compound; space group; theory; result
Rh6In2Sn3B2; P-62m; r2SCAN meta-GGA; "stiffness coefficient c11 249 GPa; stiffness coefficient c12 116 GPa; stiffness coefficient c13 91.1 GPa; stiffness coefficient c33 346 GPa; stiffness coefficient c44 69.3 GPa"
monoclinic Ba1 Ga2 O4; Cc; r2SCAN meta-GGA; "stiffness coefficient c11 89.3 GPa; stiffness coefficient c12 45.0 GPa; stiffness coefficient c13 74.9 GPa; stiffness coefficient c22 45.8 GPa; stiffness coefficient c23 22.8 GPa; stiffness coefficient c33 92.9 GPa"
triclinic Ag2 Al1 Sb1 Se4; P1; r2SCAN+rVV10; "stiffness coefficient c45 -0.5 GPa; stiffness coefficient c46 -0.5 GPa; stiffness coefficient c56 -0.2 GPa"
rhombohedral Cs1 F6 Sb1; R-3; r2SCAN meta-GGA; "stiffness coefficient c11 31.5 GPa; stiffness coefficient c12 9.1 GPa; stiffness coefficient c13 4.5 GPa; stiffness coefficient c33 32.7 GPa; stiffness coefficient c44 2.9 GPa; stiffness coefficient c14 -0.4 GPa"